Simulation summary

DFT-HSE06 predicts that Ge2MgSiY [#156] (at the lattice parameters of MgYGaGe2) has a theoretical band gap of 0.00 eV.
DFT-HSE06 gives ordered SrNiRuSi1.5Ge0.5 [#5] (ε_biax = -0.75% in the (001) plane) a theoretical band gap of 0.00 eV.
DD-r2SCANH gives CaHN [#62] a theoretical band gap of 4.28 eV.
rVV10 predicts that Cd2ClI5Mn [#8] (+3% uniaxial deformation along [100]) has a theoretical band gap of 1.07 eV.
evGW@r2SCAN gives GePtS [#198] a theoretical band gap of 1.83 eV.
DFT-HSE06 gives Pb3SeSn2Te4 [#107] (+1.2% uniaxial deformation along [100]) a theoretical band gap of 0.42 eV.
DFT-r2SCAN gives ordered Mg0.4Zn0.6Se0.8Te0.2 [#44] (under an applied pressure of 4 GPa) a theoretical band gap of 2.05 eV.
HSEsol predicts that AuPd2Pt [#123] (at the lattice parameters of PtPd2Cu) has a theoretical band gap of 0.00 eV.
DFT-HSE06 predicts that Mg6NbPb3Zr2 [#12] has a theoretical band gap of 0.00 eV.
DFT-HSE06 predicts that Fe7Ga [#139] (ε_biax = +3% in the (110) plane) has a theoretical band gap of 0.00 eV.
DFT-r2SCAN gives Cd5HgS4Te2 [#146] a theoretical band gap of 0.59 eV.
DFT-HSE06 predicts that AlGaO6W [#163] has a theoretical band gap of 3.74 eV.
DFT-HSE06 predicts that CaY2SnO6 [R3] has a theoretical band gap of 5.28 eV.
DFT-HSE06 gives SSc2 [#164] (+2.4% uniaxial deformation along [1-100]) a theoretical band gap of 0.00 eV.
WC gives IrNbNi2Ta2 [#107] a theoretical band gap of 0.00 eV.
DFT (LDA) gives ordered Ga0.5Al0.5As0.25Sb0.75 [#160] (at the lattice parameters of Ga2Al2PSb3) a theoretical band gap of 0.00 eV.
DFT-HSE06 gives Cd2HgSSe2 [#156] a theoretical band gap of 0.86 eV.
DFT-HSE06 predicts that ordered HgSi0.75Ge0.25Se [#8] has a theoretical band gap of 0.00 eV.
PBEsol+SOC predicts that Ni6CoSb [P-6m2] has a theoretical band gap of 0.00 eV.
AM05 predicts that Cl4HgPbTl2 [#12] (ε_biax = -2% in the (100) plane) has a theoretical band gap of 1.86 eV.
DFT-PBEsol predicts that O8PbSi2Sn [#10] has a theoretical band gap of 0.80 eV.
DFT-PBEsol gives CdTe3Zn2 [#8] a theoretical band gap of 0.95 eV.
DD-RSH-CAM predicts that ordered Sc0.5Ga0.5N [#166] (+1% uniaxial deformation along [0001]) has a theoretical band gap of 2.80 eV.
DFT-HSE06 gives Ca2Cu2Sn [#65] (at the lattice parameters of Y2Cu2Sn) a theoretical band gap of 0.00 eV.
r2SCAN+D4 gives RbMgAgTe2 [I-4m2] (on the lattice of CsMgAgTe2) a theoretical band gap of 1.95 eV.
DFT-r2SCAN gives CaPbSnTe3 [#44] a theoretical band gap of 1.12 eV.
When MgO3Sn (phase not stated) is measured, the optical gap is 3.38 eV (film, direct allowed, spray-deposited from 1:1 Mg:Sn solution, annealed at 500 C, Tauc plot). MVS predicts that MgO3Sn [#11] (ε_biax = +3% in the (001) plane) has a theoretical band gap of 2.63 eV.
DFT-HSE06 predicts that Sr2Al3GaS4Se4 [Pm] has a theoretical band gap of 4.10 eV.
WC gives C4HfSiV2 [#156] a theoretical band gap of 0.00 eV.
PBEsol+D3 gives MgHgZn3Te5 [R3m] a theoretical band gap of 0.58 eV.
revM06 predicts that LaYO3 [P-3m1] (at 5 GPa) has a theoretical band gap of 7.28 eV.
PBEsol+DMFT predicts that AsPdZn [#216] has a theoretical band gap of 0.00 eV.